First-principles data

GdRuPd (space group Imma, No. 74); r²SCAN; density of states N(E) averaged over approximately EF ± 0.4 eV: 0.644 states/eV per atom; spin polarization ratio near the Fermi energy: 7.24 %; highest spin magnetic moment among all atomic sites: 6.882 μB
Ti2TaNb (space group Pmm2), 1 + 1 superlattice; r²SCAN; calculated density: 8.721 g/cc; average nearest-neighbour interatomic distance: 2.809 Å; unit-cell edge length a: 3.349 Å; unit cell dimension b: 4.471 Å; unit-cell parameter c: 9.401 Å; average distance from Nb to its 8 nearest neighbors: 2.854 Å